orthorhombic Ru2Ni3Al2Si3 (ruthenium nickel aluminum silicide) (space group No. 38) by MACE-MPA-0 (machine-learned potential) => ΔHf -0.6 eV per atom
ZrSnS4 (space group Pmc21), sheet, 1 layer by DFT (LDA) (remark: doubtful: it includes the strain energy of another functional's geometry) => ΔHf -1.0 eV per atom